Simulation summary

1. amorphous SiO2 with 4.1 OH per nm², tetrakis(dimethylamido)zirconium adsorbed on a full inhibitor layer of acetic acid (bound by AcOH + OH* → C2H3O2* + H2O; 3.4 per nm²), less one molecule per cell,, 1.45 nm² cell, gas at 10 Pa: transition-state theory on optB88-vdW//r2SCAN+rVV10 (remark: not checked against measurements; one patch of a glass that a learned potential made; the slab has a lower form; with estimated vibrations) log10 of the equilibrium fractional coverage by the intact molecule, ignoring reactions (250 °C) -7.6